We ran DFT-r2SCAN on Pb5SnS5Se (space group Pm) (-2% uniaxial strain along [100]) and found that its volume is 26.8 Å³/atom.
We ran DFT (LDA) on tetragonal Y-Cr-Co compound YCrCo6 (space group P4/mmm) (remark: doubtful) and found that its volume is 11.3 Å³/atom.
We ran Stillinger-Weber (force field) on monoclinic Cd3S2Te (space group Cc) and found that its volume is 27.6 Å³/atom.
We ran DFT-PBEsol on Fe2Pt5Ni3 (space group C2/m) and found that its volume is 13.1 Å³/atom.
When rhombohedral KNCO (space group R3m) is calculated with vdW-DF-cx, the volume is 19.6 Å³/atom.
We ran DFT-HSE06 on monoclinic Ag2SiSe3 (space group Cc) and found that its volume is 24.5 Å³/atom.
We ran DFT-PBEsol on cubic Zr-Ru-Mn-Al compound ZrRuMnAl (space group F-43m) (uniaxial strain ∥ [001]: -1.6%) and found that its volume is 14.7 Å³/atom.
We ran DFT-HSE06 on cubic Mg2Ge and found that its volume is 21.6 Å³/atom.
We ran DFT-r2SCAN on MoRuSi (space group P-6m2) and found that its volume is 13.9 Å³/atom.
When tetragonal ordered Cd0.2Zn0.8O (space group I4/mmm) (+1% isotropic strain within the (001) plane) is calculated with DFT-PBEsol, the volume is 10.6 Å³/atom.
When FeCo5Ga6 (space group Immm) is calculated with DFT-PBEsol, the volume is 11.6 Å³/atom.
When tetragonal lanthanum cobalt boride LaCo2B2 (space group I4/mmm) is calculated with DFT-r2SCAN, the volume is 13.2 Å³/atom.